First-principles data

ZrS3 in P21/m, temperature: 300 / HSE06+D3 / highest principal lattice thermal conductivity at 300 K from the Peierls–Boltzmann equation with the HSE06 hybrid functional 23.52 W/(m·K) / HSE06-BTE average κ_lat at 300 K with no isotope scattering 13.46 W/(m·K) / τ_4ph⁻¹/τ_tot⁻¹ for heat-carrying phonons at T = 300 K (HSE06, Boltzmann equation) 11.0 % / thermal-conductivity-weighted median phonon mean free path at 300 K from HSE06 BTE calculations 56.7 nm / κL along a at 300 K (HSE06, BTE) 13.72 W/(m·K) / lattice thermal conductivity along the b axis at 300 K from the Boltzmann transport equation with HSE06 23.52 W/(m·K)